## Si2O3F2 (Cc)
r2SCAN+rVV10 results
compression modulus: 21 GPa